Calculated properties

[r²SCAN] ZrCuSiAs-type LaMnAsO: band-gap shift per unit pressure = -12.0 meV/GPa, calculated dE_g/d ln V = 0.86 eV, calculated direct band gap deformation potential ∂Eg,dir/∂ln V = 0.86 eV, fractional change in magnetic moment per fractional change in volume = 0.33, K = 71.9 GPa
[r2SCAN+rVV10] La4N2SeS2 (C2/m): band-gap shift per unit pressure = -137 meV/GPa, calculated dE_g/d ln V = 4.05 eV, K = 29.6 GPa
[r²SCAN] Nd5As2O10Cl (C2/m) (remark: 4f levels left out): band-gap shift per unit pressure = 10.7 meV/GPa, calculated dE_g/d ln V = -1.01 eV, calculated direct band gap deformation potential ∂Eg,dir/∂ln V = -2.58 eV, K = 94.8 GPa
[r²SCAN] pyrite-type CdS2: band-gap shift per unit pressure = 16.2 meV/GPa, calculated dE_g/d ln V = -1.08 eV, calculated direct band gap deformation potential ∂Eg,dir/∂ln V = -2.09 eV, K = 67.0 GPa
[r²SCAN] La2NTeF (I-4m2): band-gap shift per unit pressure = -24.8 meV/GPa, calculated dE_g/d ln V = 1.65 eV, calculated direct band gap deformation potential ∂Eg,dir/∂ln V = 0.34 eV, K = 66.6 GPa
[r²SCAN] PdAlF6 (P-1): band-gap shift per unit pressure = -15.0 meV/GPa, calculated dE_g/d ln V = 0.67 eV, calculated direct band gap deformation potential ∂Eg,dir/∂ln V = 0.72 eV, fractional change in magnetic moment per fractional change in volume = -0.02, K = 44.7 GPa
[r2SCAN+U] Sr2BiNiO6 (I4/m): band-gap shift per unit pressure = -26.9 meV/GPa, calculated dE_g/d ln V = 3.50 eV, calculated direct band gap deformation potential ∂Eg,dir/∂ln V = -1.23 eV, fractional change in magnetic moment per fractional change in volume = 1.50, K = 130 GPa
[r²SCAN] CuSc5Se8 (F-43m): band-gap shift per unit pressure = -11.9 meV/GPa, calculated dE_g/d ln V = 0.79 eV, calculated direct band gap deformation potential ∂Eg,dir/∂ln V = 0.79 eV, K = 66.9 GPa